First-principles data

At the r2SCAN molecular dynamics level, the recoil ejection of Si from the surface of bare Si(100), with buckled dimers (p(2×2)) (kick along the outward normal to the Si atom, which has 3 Si-Si bonds to the surface and is outermost, 1.18 nm² cell at 0 K, one trajectory after a recoil of 8.431 eV) shows an atomic-sphere magnetic moment of the Si at t = 76.47 fs of 0.52 Bohr magnetons, an atomic-sphere magnetic moment of the Si at t = 93.85 fs of 0.55 Bohr magnetons and an atomic-sphere magnetic moment of the Si at t = 112.26 fs of 0.56 Bohr magnetons. At the r2SCAN molecular dynamics level, the recoil ejection of Si from the surface of rearranged form of amorphous Si3N4 with NH2 and NH (kick along the outward normal to the Si atom, which has 4 Si-N bonds to the surface and lies 3.29 Å below the highest atom, 1.16 nm² cell at 0 K, one trajectory after a recoil of 19.35 eV) (remark: a learned potential made the glass) shows an atomic-sphere magnetic moment of the Si at t = 4.81 fs of 0.00 Bohr magnetons, an atomic-sphere magnetic moment of the Si at t = 10.4 fs of 0.23 Bohr magnetons, an atomic-sphere magnetic moment of the Si at t = 16.51 fs of 0.16 Bohr magnetons, an atomic-sphere magnetic moment of the Si at t = 21.97 fs of 0.02 Bohr magnetons, an atomic-sphere magnetic moment of the Si at t = 29.17 fs of 0.10 Bohr magnetons and an atomic-sphere magnetic moment of the Si at t = 37.57 fs of 0.27 Bohr magnetons.